{"formula": "NaZnAs", "sg": "P4/nmm, No. 129", "xc": "DFT-PBE", "V/N [Å³ per atom]": 20.9}
{"formula": "ThPdSn", "sg": "Pnma, No. 62", "case": "spin polarization neglected", "xc": "DFT-r2SCAN", "V/N [Å³ per atom]": 23.7}
{"formula": "LiOsO2F2", "sg": "I41md, No. 109", "xc": "DFT-r2SCAN", "maximum altermagnetic splitting ΔE_max [eV]": 1.11, "mean altermagnetic spin-splitting energy ⟨ΔE⟩ [eV]": 0.269, "energy gain of the most stable altermagnetic configuration over the lowest non-altermagnetic one [meV per magnetic atom]": 45.9}
{"formula": "Na2Fe3O6", "sg": "C2/m, No. 12", "xc": "r2SCAN+U", "E_f [eV atom⁻¹]": -1.65}
{"formula": "BiGeTe3", "sg": "R-3", "xc": "r2SCAN+D4", "ρ [g/cm3]": 6.41, "energy above the convex hull of competing phases [meV atom⁻¹]": -41}
{"formula": "potassium hexafluorotantalate", "sg": "Fm-3m, No. 225", "xc": "PBE0", "V/N [Å³ per atom]": 24.0}
{"formula": "manganese(III) phosphate", "sg": "C2/c, No. 15", "xc": "r2SCAN+U+rVV10", "remark": "the magnetic order is undecided", "largest atom-resolved magnetic moment [Bohr magnetons]": 3.32, "magnetization [T]": 0.62, "ferromagnetic stabilization energy relative to the lowest competing magnetic order [meV per magnetic atom]": 0.5}
{"formula": "Rb2CoO3", "sg": "C2/m, No. 12", "xc": "r2SCAN+U", "largest atom-resolved magnetic moment [Bohr magnetons]": 2.84, "magnetization [T]": 0.00, "ferromagnetic stabilization energy relative to the lowest competing magnetic order [meV per magnetic atom]": -309}
{"formula": "YNiGe", "sg": "Pnma, No. 62", "xc": "DFT-r2SCAN", "ρ [g/cm3]": 6.92, "energy above the convex hull of competing phases [meV atom⁻¹]": -35, "cohesive energy [eV atom⁻¹]": 5.05, "D(E_F) [per eV per atom]": 0.54}
{"formula": "NaSmVO4", "sg": "P-421m, No. 113", "xc": "r2SCAN+U", "V/N [Å³ per atom]": 12.3}
{"formula": "Ac2ThSnSe3", "sg": "Cc", "xc": "r2SCAN+rVV10", "magnetization M [Bohr magnetons per atom]": 0.00}
{"formula": "ordered K0.25Na0.75Cl", "sg": "Pm-3m, No. 221", "xc": "DFT-HSE06", "computed bandgap energy [eV]": 6.29}